crystal, symmetry, method, remark, result
rhombohedral Ca2Cu9Zn8, R-3m, DFT-r2SCAN, -, density 7.09 g/cm³; energy above competing phases 12 meV/atom; cohesive energy 2.85 eV/atom; states at Fermi level 0.38 per eV per atom
rhombohedral ZnNi3O7, R-3, r2SCAN+U, -, energy of formation -0.89 eV per atom
monoclinic CsHgF4, C2/c, r2SCAN+rVV10, the magnetic order is undecided, largest atomic moment 0.34 μB; magnetisation 0.10 T; lead of parallel spins over the best other order -3 meV per magnetic atom
cubic W3NiZn2C, Fd-3m, DFT-r2SCAN, -, shear modulus 151 GPa; Young's modulus 381 GPa
tetragonal Li3Y13O10N6, P4/mmm, DFT-r2SCAN, -, least plasma energy over polarisations 2.59 eV; ratio of the second-greatest to the greatest of the three principal plasma energies 1; share of sunlight that a flat surface absorbs 47 %; transmittance of daylight through a film 10 nm thick 88 %; plasmonic quality −ε1/ε2 at 633 nm 0.23; reflectance at 633 nm 25 %
cubic Sr3SnS4, Pm-3m, DFT-r2SCAN, -, net moment 0.00 μB per atom
Er5Ga3, P63/mcm, r2SCAN+rVV10, -, density 8.75 g/cm³; energy above competing phases 36 meV/atom; states at Fermi level 0.92 per eV per atom
rhombohedral La2CuAlO6, R-3, r2SCANh, -, largest atomic moment 1.11 μB; magnetisation 0.00 T; lead of parallel spins over the best other order -14 meV per magnetic atom